Formula & Symmetry & Case & Method & Formation energy E_f [eV] \\
\hline
SiGe & Cm & neutral Si interstitial, 36-atom cell, Si-rich & PET-OMat-S (machine-learned potential) & 3.35 \\
Al3AsP2 & P3m1 & neutral Al-on-P antisite (site 1 of 2), 24-atom cell, from the pure elements & PET-OMat-S (machine-learned potential) & 3.83 \\